DFT results

PBE+D3(BJ) run on LiInBr2I2 (P2/m) finished: mean interlayer spacing ⟨d⟩ = 6.594 Å
PBE+D3(BJ) run on W2MoS5Se (Cm) finished: mean interlayer spacing ⟨d⟩ = 6.084 Å
PBE+D3(BJ) run on niobium sulfide (Nb5S8) (C2/m) finished: mean interlayer spacing ⟨d⟩ = 12.18 Å
r2SCAN+D3(BJ) run on ordered Hf0.8Ti0.2Se2 (C2/m) finished: mean interlayer spacing ⟨d⟩ = 6.168 Å
PBE+D3(BJ) run on InSb3Te6 (Pm) finished: mean interlayer spacing ⟨d⟩ = 9.891 Å
PBE+D3(BJ) run on SbPO4 (P21/m) finished: mean interlayer spacing ⟨d⟩ = 5.025 Å
PBE+D3(BJ) run on In2SeS (Cm) finished: mean interlayer spacing ⟨d⟩ = 8.209 Å
PBE+D3(BJ) run on hafnium niobium sulfide (HfNbS4) (P2/m) finished: mean interlayer spacing ⟨d⟩ = 5.727 Å
PBE+D3(BJ) run on Bi3SbSe3Te3 (Pm) finished: mean interlayer spacing ⟨d⟩ = 9.773 Å
PBE+D3(BJ) run on HfNbSe4 (P2/m) finished: mean interlayer spacing ⟨d⟩ = 6.050 Å
rev-vdW-DF2 run on Ge4SSeTe2 (Pm) finished: mean interlayer spacing ⟨d⟩ = 11.47 Å
PBE+D3(BJ) run on MoTe2 (molybdenum ditelluride) (P2_1/m) finished: mean interlayer spacing ⟨d⟩ = 6.584 Å